First-principles data

At the PBEsol+DMFT level, Ti2ZnN [R-3m] shows a calculated energy gap of 0.0 eV.
According to PBEsol, Pt5RuZn4 [P4/mmm] has a calculated energy gap of 0.0 eV.
At the BLYP level, NaInAs [C2/m] (+1% biaxial strain in the (001) plane, other dimensions held) shows a calculated energy gap of 0.0 eV.
At the PBEsol+DMFT level, Mn4Fe7RhSi4 [P-43m] shows a calculated energy gap of 0.0 eV.